Zr4PdPt3 (Pm)
functional: r²SCAN
Pd-site V_zz: 9.56 ×10²¹ V/m²
Pd quadrupolar asymmetry parameter η_Q: 0.07
absolute value of eQV_zz/h at the palladium nucleus: 153 MHz
highest-frequency Pd NQR line: 45.7 MHz